Relaxed structures from a DFT study of Si at the Σ5 (210)[001] symmetric tilt grain boundary in fcc Al

They can include metastable forms and reference structures, such as a clean host or a free molecule. Learned potentials proposed many of the starting structures, and made any amorphous part.

A periodic cell (Al160Si), relaxed in r2SCAN with the first 25 atoms held:
161
Lattice="9.9866 4.4662 0 0 8.9323 0 0 0 29.5646" pbc="T T T"
Al 1.997 0.936 0
Al 0 5.402 0
Al 3.995 5.402 0
Al 7.989 5.402 0
Al 5.992 9.868 0
Al 1.997 3.582 1.27
Al 5.992 3.583 1.27
Al 0 8.049 1.27
Al 3.995 8.049 1.27
Al 7.989 8.049 1.27
Al 0 1.785 1.966
Al 1.997 6.252 1.966
Al 5.992 6.252 1.966
Al 3.995 10.718 1.966
Al 7.989 10.718 1.966
Al 0 1.785 27.598
Al 1.997 6.252 27.598
Al 5.992 6.252 27.598
Al 3.995 10.718 27.598
Al 7.989 10.718 27.598
Al 1.997 3.582 28.295
Al 5.992 3.583 28.295
Al 0 8.049 28.295
Al 3.995 8.049 28.295
Al 7.989 8.049 28.295
Al 0 4.483 2.894
Al 3.995 4.483 2.895
Al 7.99 4.485 2.893
Al 1.999 8.954 2.895
Al 5.994 8.954 2.893
Al 1.996 2.663 3.835
Al 3.994 7.133 3.836
Al 7.989 7.131 3.836
Al 5.992 11.595 3.833
Al 9.985 11.597 3.834
Al 0.001 0.891 4.688
Al 1.994 5.361 4.682
Al 5.988 5.356 4.687
Al 3.992 9.824 4.691
Al 7.99 9.822 4.688
Al 0 3.571 5.581
Al 3.995 3.569 5.582
Al 1.998 8.036 5.586
Al 5.994 8.038 5.583
Al 7.989 12.5 5.585
Al 2.001 1.768 6.476
Al 0.002 6.237 6.48
Al 3.998 6.237 6.48
Al 7.99 6.235 6.475
Al 5.998 10.7 6.475
Al 5.994 4.446 7.369
Al 2.001 4.451 7.355
Al 0.007 8.913 7.373
Al 3.997 8.911 7.375
Al 7.995 8.913 7.372
Al 4.004 2.654 8.254
Al 2.001 7.123 8.264
Al 6 7.128 8.263
Al 9.986 7.122 8.252
Al 7.993 11.59 8.264
Al 0.002 5.333 9.155
Al 4.007 5.33 9.156
Al 7.99 5.323 9.152
Al 2.004 9.787 9.155
Al 6.005 9.791 9.152
Al 2.005 3.555 9.985
Al 5.995 3.53 10.051
Al 0.011 8.001 10.064
Al 4.005 8.001 10.063
Al 8.006 8.002 10.053
Al 2.003 6.224 10.92
Al 6.004 6.231 10.913
Al 9.982 6.226 10.907
Al 4.014 10.687 10.904
Al 7.999 10.697 10.911
Al 7.971 4.402 11.827
Al 6.028 8.868 11.831
Al 4.018 4.42 11.853
Al 2.004 8.87 11.857
Al 9.981 8.891 11.852
Al 2.006 2.688 12.584
Al 0.017 7.109 12.807
Al 3.994 7.11 12.803
Al 8 7.131 12.8
Al 6 11.591 12.798
Al 2.008 5.279 13.502
Al 6.013 5.338 13.508
Al 9.904 5.288 13.482
Al 4.101 9.755 13.48
Al 7.993 9.803 13.509
Si 2.009 1.601 14.791
Al 4.061 3.551 14.792
Al 2.012 7.855 14.774
Al 6.005 7.987 14.789
Al 9.952 8.029 14.794
Al 8.01 12.453 14.785
Al 2.004 5.305 16.07
Al 9.889 5.324 16.094
Al 6.003 5.365 16.066
Al 4.111 9.786 16.094
Al 7.982 9.831 16.069
Al 6.002 2.693 16.787
Al 0.02 7.139 16.769
Al 3.997 7.14 16.774
Al 7.996 7.158 16.787
Al 2.004 2.719 16.985
Al 4.013 4.453 17.727
Al 2.008 8.906 17.713
Al 9.981 8.92 17.724
Al 7.968 4.436 17.752
Al 6.029 8.9 17.753
Al 2.003 6.255 18.652
Al 5.997 6.258 18.661
Al 9.982 6.256 18.667
Al 4.01 10.72 18.669
Al 7.999 10.726 18.663
Al 5.989 3.56 19.527
Al 0.008 8.029 19.513
Al 4.001 8.027 19.51
Al 8.004 8.025 19.525
Al 2.002 3.583 19.587
Al 7.99 5.345 20.422
Al 0.002 5.356 20.414
Al 4.005 5.356 20.415
Al 2.006 9.807 20.416
Al 6.004 9.812 20.42
Al 0.001 2.674 21.318
Al 4.003 2.673 21.318
Al 2.002 7.141 21.306
Al 5.998 7.144 21.307
Al 7.994 11.612 21.307
Al 2.004 4.465 22.215
Al 5.993 4.464 22.203
Al 0.005 8.929 22.197
Al 3.995 8.925 22.197
Al 7.993 8.926 22.197
Al 1.999 1.779 23.094
Al 0 6.248 23.089
Al 3.997 6.246 23.091
Al 7.99 6.244 23.096
Al 5.995 10.71 23.096
Al -0.001 3.575 23.988
Al 3.992 3.575 23.988
Al 7.99 3.579 23.986
Al 1.997 8.044 23.986
Al 5.991 8.042 23.987
Al 0.001 0.896 24.876
Al 1.997 5.364 24.885
Al 5.99 5.361 24.878
Al 3.994 9.827 24.879
Al 7.991 9.825 24.879
Al 1.999 2.664 25.732
Al 0.001 7.133 25.733
Al 3.996 7.131 25.733
Al 7.99 7.129 25.732
Al 5.993 11.595 25.735
Al 0 4.482 26.671
Al 3.995 4.484 26.671
Al 7.989 4.485 26.67
Al 5.99 8.949 26.669
Al 1.997 8.951 26.67

A periodic cell (Al159Si), relaxed in r2SCAN with the first 25 atoms held:
160
Lattice="9.9866 4.4662 0 0 8.9323 0 0 0 29.5646" pbc="T T T"
Al 1.997 0.936 0
Al 0 5.402 0
Al 3.995 5.402 0
Al 7.989 5.402 0
Al 5.992 9.868 0
Al 1.997 3.582 1.27
Al 5.992 3.583 1.27
Al 0 8.049 1.27
Al 3.995 8.049 1.27
Al 7.989 8.049 1.27
Al 0 1.785 1.966
Al 1.997 6.252 1.966
Al 5.992 6.252 1.966
Al 3.995 10.718 1.966
Al 7.989 10.718 1.966
Al 0 1.785 27.598
Al 1.997 6.252 27.598
Al 5.992 6.252 27.598
Al 3.995 10.718 27.598
Al 7.989 10.718 27.598
Al 1.997 3.582 28.295
Al 5.992 3.583 28.295
Al 0 8.049 28.295
Al 3.995 8.049 28.295
Al 7.989 8.049 28.295
Al 0.001 4.485 2.908
Al 3.996 4.484 2.907
Al 7.991 4.484 2.906
Al 1.999 8.951 2.908
Al 5.994 8.952 2.907
Al 1.997 2.665 3.849
Al -0.001 7.131 3.849
Al 3.996 7.131 3.849
Al 7.989 7.131 3.849
Al 5.991 11.597 3.848
Al 1.996 5.359 4.709
Al 5.991 5.357 4.707
Al 9.984 5.358 4.705
Al 3.994 9.825 4.707
Al 7.988 9.823 4.708
Al 0.001 3.57 5.611
Al 3.995 3.568 5.609
Al 1.998 8.037 5.61
Al 5.993 8.035 5.61
Al 7.991 12.502 5.608
Al 2 1.769 6.507
Al 0.003 6.236 6.507
Al 3.997 6.235 6.507
Al 7.992 6.235 6.507
Al 5.996 10.7 6.505
Al 2.002 4.445 7.407
Al 5.996 4.447 7.403
Al 0.002 8.913 7.405
Al 3.999 8.912 7.403
Al 7.993 8.912 7.407
Al 0.004 2.656 8.3
Al 4 2.656 8.3
Al 2.003 7.121 8.3
Al 5.996 7.123 8.299
Al 7.994 11.588 8.302
Al 0.006 5.318 9.199
Al 4.001 5.322 9.199
Al 7.997 5.321 9.202
Al 2.001 9.786 9.201
Al 5.998 9.788 9.198
Al 2.006 3.529 10.107
Al 6.005 3.533 10.096
Al 0.01 7.995 10.099
Al 4.001 7.999 10.099
Al 7.998 7.996 10.11
Al 0.007 1.763 10.952
Al 2.001 6.229 10.958
Al 6.009 6.225 10.953
Al 3.994 10.689 10.952
Al 8.002 10.696 10.957
Al 0.006 4.403 11.897
Al 3.995 4.394 11.894
Al 8.011 4.403 11.908
Al 1.991 8.87 11.904
Al 6.005 8.859 11.895
Al 4.004 7.098 12.82
Al 5.994 11.565 12.824
Al 1.965 2.613 12.882
Al 0.006 7.124 12.864
Al 8.034 7.082 12.876
Si 0.013 0.812 13.442
Al 2.006 5.307 13.519
Al 6.003 5.306 13.513
Al 4.002 9.77 13.514
Al 7.998 9.773 13.519
Al 4.005 3.503 14.782
Al 0.01 3.587 14.809
Al 2.048 7.953 14.791
Al 6.001 7.973 14.781
Al 7.96 12.428 14.787
Al 9.982 5.377 15.928
Al 2.005 5.36 16.062
Al 5.985 5.351 16.055
Al 3.999 9.817 16.055
Al 7.98 9.827 16.061
Al 1.99 2.684 16.724
Al 0.005 7.174 16.711
Al 8.005 7.15 16.722
Al 5.99 2.685 16.763
Al 4.005 7.15 16.76
Al 3.994 4.449 17.692
Al 0.002 4.468 17.686
Al 8.009 4.465 17.656
Al 1.98 8.931 17.655
Al 5.998 8.916 17.69
Al 0.001 1.803 18.589
Al 3.99 1.804 18.623
Al 1.995 6.279 18.62
Al 6 6.269 18.622
Al 7.994 10.746 18.619
Al 1.997 3.574 19.477
Al 6 3.577 19.478
Al 0.002 8.046 19.466
Al 3.991 8.043 19.479
Al 7.993 8.04 19.477
Al 0.003 5.36 20.373
Al 3.997 5.359 20.374
Al 7.996 5.358 20.368
Al 1.997 9.824 20.367
Al 5.997 9.825 20.374
Al 0.003 2.684 21.26
Al 3.998 2.689 21.271
Al 1.997 7.155 21.27
Al 5.992 7.154 21.271
Al 7.992 11.621 21.27
Al 0 0.004 22.165
Al 1.997 4.469 22.166
Al 5.994 4.471 22.168
Al 3.994 8.938 22.168
Al 7.991 8.935 22.166
Al 1.994 1.787 23.062
Al 3.992 6.252 23.066
Al 7.989 6.253 23.062
Al 5.992 10.719 23.066
Al 9.986 10.719 23.065
Al 3.991 3.583 23.964
Al 7.987 3.583 23.962
Al 1.994 8.049 23.963
Al 5.989 8.048 23.963
Al 9.984 8.047 23.961
Al 1.995 5.365 24.86
Al 5.99 5.367 24.858
Al 9.985 5.366 24.857
Al 3.992 9.833 24.858
Al 7.988 9.832 24.859
Al 1.997 2.668 25.719
Al 0 7.135 25.72
Al 3.994 7.134 25.719
Al 7.99 7.134 25.719
Al 5.992 11.601 25.719
Al 3.994 4.485 26.658
Al 7.988 4.485 26.655
Al 1.996 8.95 26.657
Al 5.99 8.951 26.658
Al 9.985 8.95 26.657

A periodic cell (Al159Si), relaxed in r2SCAN with the first 25 atoms held:
160
Lattice="9.9866 4.4662 0 0 8.9323 0 0 0 29.5646" pbc="T T T"
Al 1.997 0.936 0
Al 0 5.402 0
Al 3.995 5.402 0
Al 7.989 5.402 0
Al 5.992 9.868 0
Al 1.997 3.582 1.27
Al 5.992 3.583 1.27
Al 0 8.049 1.27
Al 3.995 8.049 1.27
Al 7.989 8.049 1.27
Al 0 1.785 1.966
Al 1.997 6.252 1.966
Al 5.992 6.252 1.966
Al 3.995 10.718 1.966
Al 7.989 10.718 1.966
Al 0 1.785 27.598
Al 1.997 6.252 27.598
Al 5.992 6.252 27.598
Al 3.995 10.718 27.598
Al 7.989 10.718 27.598
Al 1.997 3.582 28.295
Al 5.992 3.583 28.295
Al 0 8.049 28.295
Al 3.995 8.049 28.295
Al 7.989 8.049 28.295
Al 0.001 4.487 2.904
Al 3.996 4.487 2.903
Al 7.99 4.487 2.902
Al 1.999 8.954 2.904
Al 5.995 8.954 2.905
Al 1.996 2.667 3.845
Al -0.001 7.133 3.845
Al 3.993 7.135 3.846
Al 7.988 7.133 3.848
Al 5.991 11.6 3.848
Al 1.995 5.362 4.703
Al 5.989 5.361 4.705
Al 9.985 5.362 4.703
Al 3.992 9.828 4.704
Al 7.987 9.827 4.704
Al 0 3.575 5.604
Al 3.995 3.575 5.604
Al 7.99 3.574 5.604
Al 1.998 8.042 5.605
Al 5.992 8.04 5.606
Al 1.999 1.776 6.498
Al 0.002 6.241 6.501
Al 3.997 6.24 6.5
Al 7.992 6.24 6.503
Al 5.993 10.706 6.503
Al 2.001 4.451 7.397
Al 5.997 4.452 7.399
Al 0.003 8.918 7.398
Al 3.999 8.918 7.395
Al 7.99 8.92 7.399
Al 0 2.666 8.293
Al 4 2.666 8.291
Al 2.001 7.125 8.29
Al 5.998 7.13 8.294
Al 7.991 11.598 8.294
Al 0.002 5.329 9.192
Al 4.002 5.328 9.188
Al 7.995 5.331 9.194
Al 2.003 9.793 9.178
Al 5.996 9.797 9.197
Al 2.004 3.54 10.086
Al 6.004 3.547 10.097
Al 0.001 8.004 10.086
Al 4.01 8.005 10.087
Al 7.995 8.015 10.101
Al 0.012 1.771 10.936
Al 2.002 6.229 10.945
Al 3.995 10.703 10.934
Al 6.002 6.241 10.952
Al 7.992 10.706 10.951
Al 2.001 8.869 11.841
Al 0.004 4.421 11.883
Al 3.996 4.414 11.889
Al 8.013 4.421 11.912
Al 5.978 8.888 11.912
Si 1.998 2.689 12.735
Al 0.016 7.128 12.839
Al 3.989 7.128 12.835
Al 8.01 7.116 12.839
Al 5.981 11.581 12.836
Al 0.099 0.913 13.501
Al 2.006 5.289 13.507
Al 5.995 5.327 13.515
Al 3.911 9.845 13.503
Al 8.001 9.793 13.514
Al 0.032 3.518 14.786
Al 3.985 3.527 14.785
Al 2.006 7.977 14.777
Al 5.993 7.996 14.778
Al 8.008 12.459 14.777
Al 0 0.884 16.047
Al 1.997 5.333 16.049
Al 3.993 9.815 16.047
Al 5.987 5.349 16.057
Al 7.988 9.815 16.056
Al 0.008 7.144 16.745
Al 3.994 7.144 16.747
Al 2.001 2.673 16.772
Al 5.998 2.681 16.753
Al 7.992 7.147 16.75
Al 0.001 4.446 17.691
Al 3.995 4.446 17.694
Al 7.993 4.448 17.685
Al 1.999 8.908 17.687
Al 5.992 8.913 17.685
Al 0 1.795 18.626
Al 3.998 1.796 18.627
Al 1.999 6.262 18.625
Al 5.993 6.266 18.627
Al 7.99 10.731 18.626
Al 2.001 3.565 19.492
Al 5.995 3.567 19.485
Al 0.002 8.032 19.483
Al 3.998 8.033 19.485
Al 7.992 8.034 19.485
Al 0.004 5.351 20.38
Al 3.998 5.351 20.381
Al 7.992 5.351 20.38
Al 2.001 9.817 20.38
Al 5.997 9.816 20.38
Al 0.001 2.681 21.277
Al 3.996 2.681 21.279
Al 1.999 7.146 21.276
Al 5.993 7.147 21.277
Al 7.991 11.614 21.276
Al 1.999 4.465 22.175
Al 5.992 4.465 22.174
Al 0.001 8.932 22.173
Al 3.994 8.931 22.174
Al 7.99 8.931 22.174
Al 1.997 1.783 23.072
Al 0 6.249 23.071
Al 3.994 6.249 23.071
Al 7.988 6.249 23.071
Al 5.991 10.715 23.071
Al 3.992 3.579 23.968
Al 7.987 3.579 23.967
Al 1.994 8.045 23.968
Al 5.989 8.044 23.968
Al 9.984 8.045 23.968
Al 1.995 5.364 24.863
Al 5.99 5.364 24.862
Al 9.985 5.363 24.863
Al 3.992 9.829 24.863
Al 7.988 9.829 24.863
Al 1.997 2.666 25.722
Al 0 7.132 25.722
Al 3.996 7.133 25.722
Al 7.989 7.132 25.722
Al 5.992 11.598 25.721
Al 3.993 4.484 26.659
Al 7.988 4.484 26.659
Al 5.991 8.949 26.658
Al 1.997 8.95 26.659
Al 9.986 8.95 26.66

A periodic cell (Al159Si), relaxed in r2SCAN with the first 25 atoms held:
160
Lattice="9.9866 4.4662 0 0 8.9323 0 0 0 29.5646" pbc="T T T"
Al 1.997 0.936 0
Al 0 5.402 0
Al 3.995 5.402 0
Al 7.989 5.402 0
Al 5.992 9.868 0
Al 1.997 3.582 1.27
Al 5.992 3.583 1.27
Al 0 8.049 1.27
Al 3.995 8.049 1.27
Al 7.989 8.049 1.27
Al 0 1.785 1.966
Al 1.997 6.252 1.966
Al 5.992 6.252 1.966
Al 3.995 10.718 1.966
Al 7.989 10.718 1.966
Al 0 1.785 27.598
Al 1.997 6.252 27.598
Al 5.992 6.252 27.598
Al 3.995 10.718 27.598
Al 7.989 10.718 27.598
Al 1.997 3.582 28.295
Al 5.992 3.583 28.295
Al 0 8.049 28.295
Al 3.995 8.049 28.295
Al 7.989 8.049 28.295
Al 0 4.488 2.904
Al 3.996 4.488 2.904
Al 7.99 4.488 2.903
Al 1.998 8.955 2.904
Al 5.993 8.954 2.906
Al 1.996 2.671 3.847
Al 3.993 7.134 3.847
Al 7.989 7.135 3.846
Al 5.989 11.602 3.847
Al 9.985 11.601 3.847
Al 1.995 5.364 4.704
Al 5.99 5.364 4.706
Al 9.984 5.365 4.704
Al 3.992 9.83 4.707
Al 7.986 9.831 4.704
Al -0.001 3.578 5.604
Al 3.995 3.578 5.606
Al 7.989 3.578 5.605
Al 1.997 8.043 5.604
Al 5.992 8.044 5.607
Al 1.999 1.778 6.5
Al 0.002 6.246 6.501
Al 3.997 6.242 6.503
Al 7.991 6.245 6.502
Al 5.992 10.711 6.503
Al 1.998 4.459 7.399
Al 5.992 4.458 7.403
Al 0.001 8.923 7.394
Al 3.998 8.922 7.402
Al 7.992 8.924 7.398
Al 0.004 2.67 8.291
Al 3.996 2.67 8.297
Al 2.002 7.135 8.293
Al 5.995 7.136 8.294
Al 7.99 11.602 8.296
Al 0.002 5.334 9.193
Al 3.998 5.337 9.194
Al 7.992 5.337 9.19
Al 2.005 9.804 9.192
Al 5.997 9.805 9.195
Al 5.995 3.549 10.099
Al 2.005 3.55 10.085
Al 0.004 8.022 10.083
Al 4.005 8.016 10.1
Al 7.993 8.017 10.084
Al 0.006 1.794 10.941
Al 1.994 6.245 10.943
Al 5.993 6.245 10.949
Al 4.005 10.711 10.946
Al 7.998 10.715 10.94
Si 0 4.419 11.791
Al 3.978 4.415 11.906
Al 7.989 4.43 11.881
Al 2.003 8.898 11.882
Al 6.013 8.885 11.907
Al 1.973 2.656 12.815
Al 3.976 7.109 12.844
Al 8.021 7.125 12.814
Al 0.004 7.153 12.791
Al 6.015 11.574 12.841
Al 0.006 0.865 13.517
Al 1.901 5.298 13.483
Al 5.999 5.326 13.513
Al 3.998 9.799 13.512
Al 8.098 9.766 13.484
Al 0.006 3.477 14.82
Al 3.992 3.512 14.781
Al 1.996 7.972 14.783
Al 6.007 7.981 14.783
Al 8.002 12.433 14.782
Al 1.998 5.334 16.037
Al 7.979 9.798 16.037
Al 5.991 5.335 16.056
Al 9.984 5.325 16.065
Al 3.987 9.8 16.056
Al 3.996 7.133 16.747
Al 5.992 11.598 16.744
Al 2 2.665 16.762
Al 0.001 7.125 16.753
Al 7.99 7.13 16.761
Al -0.001 4.434 17.686
Al 3.995 4.437 17.688
Al 7.988 4.431 17.692
Al 1.999 8.898 17.694
Al 5.991 8.902 17.689
Al 0 1.783 18.634
Al 3.995 1.787 18.628
Al 1.998 6.25 18.622
Al 5.991 6.255 18.628
Al 7.987 10.714 18.622
Al 1.997 3.556 19.487
Al 5.993 3.554 19.484
Al 0.002 8.02 19.487
Al 3.998 8.023 19.485
Al 7.991 8.022 19.486
Al 0.002 5.342 20.379
Al 3.997 5.34 20.38
Al 7.991 5.34 20.382
Al 2.001 9.806 20.383
Al 5.996 9.806 20.381
Al 0.001 2.672 21.279
Al 3.996 2.671 21.278
Al 1.998 7.137 21.276
Al 5.992 7.139 21.278
Al 7.991 11.603 21.275
Al 1.996 4.458 22.175
Al 5.992 4.456 22.173
Al 0 8.922 22.175
Al 3.994 8.923 22.175
Al 7.989 8.923 22.175
Al 1.996 1.776 23.072
Al 3.993 6.243 23.072
Al 7.988 6.242 23.072
Al 5.99 10.707 23.071
Al 9.985 10.708 23.07
Al 3.991 3.574 23.969
Al 7.987 3.573 23.966
Al 1.995 8.04 23.968
Al 5.989 8.04 23.968
Al 9.984 8.04 23.968
Al 1.995 5.359 24.864
Al 5.99 5.36 24.864
Al 9.984 5.36 24.863
Al 3.992 9.825 24.862
Al 7.988 9.825 24.863
Al 1.997 2.663 25.722
Al 0 7.129 25.721
Al 3.995 7.13 25.722
Al 7.99 7.129 25.723
Al 5.992 11.596 25.721
Al 3.994 4.482 26.66
Al 7.988 4.482 26.659
Al 1.997 8.949 26.658
Al 5.99 8.949 26.658
Al 9.985 8.949 26.659

A periodic cell (Al159Si), relaxed in r2SCAN with the first 25 atoms held:
160
Lattice="9.9866 4.4662 0 0 8.9323 0 0 0 29.5646" pbc="T T T"
Al 1.997 0.936 0
Al 0 5.402 0
Al 3.995 5.402 0
Al 7.989 5.402 0
Al 5.992 9.868 0
Al 1.997 3.582 1.27
Al 5.992 3.583 1.27
Al 0 8.049 1.27
Al 3.995 8.049 1.27
Al 7.989 8.049 1.27
Al 0 1.785 1.966
Al 1.997 6.252 1.966
Al 5.992 6.252 1.966
Al 3.995 10.718 1.966
Al 7.989 10.718 1.966
Al 0 1.785 27.598
Al 1.997 6.252 27.598
Al 5.992 6.252 27.598
Al 3.995 10.718 27.598
Al 7.989 10.718 27.598
Al 1.997 3.582 28.295
Al 5.992 3.583 28.295
Al 0 8.049 28.295
Al 3.995 8.049 28.295
Al 7.989 8.049 28.295
Al 0.001 4.488 2.906
Al 3.996 4.486 2.905
Al 7.992 4.488 2.905
Al 1.999 8.955 2.905
Al 5.993 8.954 2.905
Al 1.996 2.668 3.849
Al 3.994 7.135 3.848
Al 7.988 7.134 3.847
Al 5.992 11.601 3.848
Al 9.986 11.602 3.848
Al 1.995 5.363 4.705
Al 5.991 5.363 4.706
Al 9.984 5.364 4.705
Al 3.992 9.829 4.706
Al 7.987 9.83 4.706
Al 0.001 3.575 5.608
Al 3.996 3.575 5.606
Al 7.99 3.576 5.607
Al 1.998 8.042 5.607
Al 5.991 8.042 5.605
Al 1.997 1.777 6.506
Al 0.002 6.241 6.502
Al 3.998 6.241 6.502
Al 7.992 6.242 6.503
Al 5.995 10.709 6.503
Al 2 4.453 7.399
Al 5.999 4.454 7.4
Al 0.003 8.921 7.402
Al 3.994 8.921 7.404
Al 7.993 8.918 7.403
Al 0.002 2.663 8.3
Al 3.996 2.666 8.292
Al 2.002 7.134 8.296
Al 5.998 7.132 8.294
Al 7.994 11.6 8.294
Al 0.004 5.332 9.193
Al 3.998 5.329 9.189
Al 8.006 5.336 9.197
Al 1.99 9.802 9.2
Al 6 9.794 9.191
Al 1.993 3.535 10.095
Al 6.002 3.545 10.087
Al 0.011 8.024 10.095
Al 4.004 8.011 10.087
Al 8.007 8.003 10.092
Si 0.002 1.786 10.914
Al 2.003 6.239 10.943
Al 6 6.242 10.939
Al 4.001 10.704 10.939
Al 7.998 10.704 10.941
Al 0.004 4.399 11.877
Al 3.996 4.419 11.883
Al 7.996 4.428 11.878
Al 2.006 8.889 11.88
Al 6.001 8.884 11.882
Al 2.01 2.651 12.815
Al 0.008 7.135 12.815
Al 3.997 7.121 12.821
Al 7.989 7.119 12.819
Al 6.001 11.588 12.821
Al 0.011 0.888 13.468
Al 1.995 5.326 13.507
Al 5.997 5.322 13.512
Al 4.009 9.785 13.51
Al 8.007 9.791 13.507
Al 0.009 3.506 14.762
Al 4 3.514 14.778
Al 2.003 7.982 14.778
Al 6.003 7.98 14.776
Al 8.001 12.45 14.782
Al 9.984 5.336 16.032
Al 1.992 5.342 16.051
Al 5.989 5.343 16.056
Al 3.988 9.808 16.054
Al 7.988 9.809 16.051
Al 1.995 2.673 16.746
Al 0.002 7.139 16.75
Al 3.996 7.14 16.749
Al 7.996 7.139 16.744
Al 5.994 11.605 16.748
Al 0.001 4.442 17.688
Al 3.993 4.442 17.687
Al 7.993 4.442 17.684
Al 1.994 8.907 17.685
Al 5.993 8.907 17.685
Al 0.001 1.791 18.617
Al 3.993 1.793 18.625
Al 1.998 6.26 18.626
Al 5.994 6.26 18.625
Al 7.99 10.726 18.625
Al 1.998 3.562 19.484
Al 5.995 3.564 19.483
Al 0.002 8.029 19.484
Al 3.996 8.03 19.483
Al 7.992 8.028 19.482
Al 0.003 5.347 20.379
Al 3.998 5.348 20.379
Al 7.993 5.348 20.378
Al 1.999 9.814 20.378
Al 5.994 9.813 20.378
Al 0.002 2.678 21.274
Al 3.996 2.678 21.275
Al 1.999 7.144 21.276
Al 5.993 7.145 21.275
Al 7.991 11.61 21.276
Al 1.998 4.462 22.172
Al 5.992 4.463 22.173
Al 0 8.928 22.173
Al 3.994 8.928 22.172
Al 7.99 8.928 22.172
Al 1.996 1.78 23.069
Al 3.994 6.247 23.07
Al 7.989 6.246 23.07
Al 5.991 10.712 23.07
Al 9.985 10.712 23.07
Al 3.992 3.577 23.967
Al 7.987 3.577 23.967
Al 1.994 8.043 23.967
Al 5.989 8.043 23.966
Al 9.984 8.043 23.966
Al 1.996 5.362 24.862
Al 5.99 5.363 24.861
Al 9.985 5.362 24.862
Al 3.992 9.828 24.862
Al 7.988 9.827 24.862
Al 1.997 2.664 25.721
Al 0 7.132 25.721
Al 3.995 7.131 25.72
Al 7.99 7.131 25.721
Al 5.992 11.597 25.721
Al 3.993 4.483 26.659
Al 7.988 4.483 26.659
Al 1.996 8.949 26.658
Al 5.99 8.949 26.658
Al 9.985 8.949 26.659

A periodic cell (Al160Si), relaxed in r2SCAN with the first 25 atoms held:
161
Lattice="9.9866 4.4662 0 0 8.9323 0 0 0 29.5646" pbc="T T T"
Al 1.997 0.936 0
Al 0 5.402 0
Al 3.995 5.402 0
Al 7.989 5.402 0
Al 5.992 9.868 0
Al 1.997 3.582 1.27
Al 5.992 3.583 1.27
Al 0 8.049 1.27
Al 3.995 8.049 1.27
Al 7.989 8.049 1.27
Al 0 1.785 1.966
Al 1.997 6.252 1.966
Al 5.992 6.252 1.966
Al 3.995 10.718 1.966
Al 7.989 10.718 1.966
Al 0 1.785 27.598
Al 1.997 6.252 27.598
Al 5.992 6.252 27.598
Al 3.995 10.718 27.598
Al 7.989 10.718 27.598
Al 1.997 3.582 28.295
Al 5.992 3.583 28.295
Al 0 8.049 28.295
Al 3.995 8.049 28.295
Al 7.989 8.049 28.295
Al 0.001 4.482 2.893
Al 3.995 4.485 2.892
Al 7.99 4.487 2.893
Al 2 8.954 2.892
Al 5.992 8.95 2.893
Al 1.998 2.663 3.832
Al 0 7.132 3.835
Al 3.993 7.129 3.834
Al 7.987 7.128 3.834
Al 5.989 11.596 3.833
Al 1.994 5.353 4.687
Al 5.992 5.355 4.689
Al 9.983 5.355 4.69
Al 3.993 9.821 4.686
Al 7.986 9.827 4.678
Al 0.002 3.567 5.58
Al 3.994 3.566 5.583
Al 1.998 8.036 5.582
Al 5.989 8.034 5.58
Al 7.99 12.5 5.586
Al 2.004 1.764 6.474
Al 0.004 6.236 6.477
Al 3.995 6.231 6.474
Al 7.991 6.23 6.479
Al 5.992 10.701 6.479
Al 7.992 8.922 7.335
Al 1.997 4.439 7.37
Al 5.999 4.44 7.377
Al 0.001 8.904 7.375
Al 3.999 8.907 7.37
Al 0.006 2.644 8.254
Al 3.996 2.652 8.264
Al 2.002 7.119 8.261
Al 5.991 7.111 8.252
Al 7.991 11.586 8.268
Al 3.996 5.309 9.142
Al 2.004 9.779 9.146
Al 0.008 5.326 9.151
Al 7.997 5.312 9.166
Al 5.993 9.794 9.156
Al 7.996 8.033 9.932
Al 1.982 3.512 10.039
Al 4.025 7.985 10.04
Al 6.01 3.531 10.077
Al 9.986 12.464 10.077
Al 0.006 1.741 10.92
Al 2.008 6.214 10.904
Al 5.99 6.205 10.916
Al 3.998 10.681 10.904
Al 7.992 10.695 10.931
Al 3.95 4.376 11.795
Al 2.057 8.843 11.793
Al 5.98 8.878 11.843
Al 0.017 4.401 11.851
Al 7.997 4.44 11.934
Si 7.979 7.229 12.392
Al 2 2.651 12.787
Al 4.002 7.124 12.785
Al 6.008 11.529 12.799
Al 9.985 11.525 12.789
Al 0.208 0.741 13.489
Al 5.816 5.22 13.485
Al 2.029 5.322 13.507
Al 7.995 9.665 13.498
Al 3.983 9.788 13.506
Al 8.007 6.168 14.612
Al 3.99 3.498 14.796
Al 0.137 3.574 14.85
Al 2.032 7.964 14.8
Al 8.009 12.319 14.761
Al 5.888 8.044 14.852
Al 0.1 0.875 16.085
Al 2.019 5.374 16.072
Al 5.911 5.352 16.082
Al 3.983 9.838 16.073
Al 7.997 9.778 16.059
Al 2.013 2.696 16.812
Al 0.005 7.146 16.774
Al 3.998 7.162 16.812
Al 6.01 11.616 16.768
Al 7.998 7.192 16.975
Al 3.985 4.445 17.745
Al 0.016 4.469 17.733
Al 7.999 4.458 17.683
Al 5.991 8.938 17.73
Al 2.026 8.909 17.75
Al 7.996 10.739 18.647
Al 0.017 1.796 18.672
Al 4.008 1.801 18.666
Al 2 6.267 18.667
Al 5.989 6.264 18.672
Al 1.997 3.57 19.528
Al 6.005 3.575 19.51
Al 0.003 8.04 19.508
Al 4.01 8.035 19.528
Al 7.997 8.058 19.58
Al 0.009 5.363 20.418
Al 3.998 5.352 20.42
Al 8 5.351 20.409
Al 2.01 9.818 20.421
Al 5.998 9.83 20.417
Al 0.008 2.681 21.318
Al 4.002 2.687 21.307
Al 5.995 7.149 21.317
Al 2.002 7.152 21.309
Al 7.995 11.615 21.303
Al 2 4.47 22.203
Al 5.999 4.468 22.197
Al 0.002 8.931 22.196
Al 3.999 8.932 22.201
Al 7.997 8.938 22.216
Al 2 1.784 23.094
Al 7.993 6.25 23.093
Al 0.002 6.252 23.093
Al 3.995 6.251 23.095
Al 5.994 10.719 23.091
Al 0 3.58 23.989
Al 3.995 3.582 23.986
Al 7.989 3.581 23.985
Al 1.996 8.046 23.987
Al 5.992 8.046 23.989
Al -0.001 0.897 24.878
Al 1.996 5.364 24.878
Al 5.993 5.365 24.876
Al 3.996 9.829 24.88
Al 7.99 9.832 24.885
Al 1.999 2.666 25.734
Al 0.002 7.133 25.734
Al 3.995 7.132 25.732
Al 7.991 7.132 25.732
Al 5.994 11.6 25.734
Al 0 4.485 26.672
Al 3.993 4.486 26.67
Al 7.989 4.486 26.668
Al 1.996 8.95 26.668
Al 5.992 8.951 26.671
